DFT results

r2SCAN on r2SCAN+rVV10 geometries gives a C atom (in C3H7AlO; bonded to 3 H and C; one of 2 alike) of the adsorbed product of the step O-AlMe(OiPr)* + H → O-Al(OiPr)* + CH4 (earlier: AlMe2(OiPr) monomer binds at O-H and loses Me as CH4) on α-cristobalite SiO2(101) with 4.9 single silanols per nm² (coverage 0.61 per nm²) (remark: the product may have lower forms) a Bader charge of C (ground state) of 0.01 e, a Bader charge of C (with the core hole, counting its charge) of -1.08 e and an adsorbate's gain of Bader electrons with the core hole (which overstates the charge transfer) of 0.07.
r2SCAN on r2SCAN+rVV10 geometries gives a C atom (in CO; bonded to O, and to 3 Mo of the surface) of reacted COS (split into CO (on Mo) and S (on Mo)) on bare Mo(110) (coverage 0.89 per nm²) (remark: other products may be lower) a Bader charge of C (ground state) of 0.19 e, a Bader charge of C (with the core hole, counting its charge) of -0.42 e and an adsorbate's gain of Bader electrons with the core hole (which overstates the charge transfer) of 1.11.